Formula & Space group & Functional & Principal component of the electric field gradient at the bismuth nucleus [10²¹ V/m²] & Asymmetry parameter of the electric field gradient at the bismuth site & Highest ²⁰⁹Bi NQR frequency [MHz] \\
\hline
Bi3 Ca2 Na1 & P-62m, No. 189 & r²SCAN & 90.47 & 0.28 & 152.9 \\
Ba1 Bi3 Ca2 & P-62m, No. 189 & r²SCAN & 107.73 & 0.07 & 183.1 \\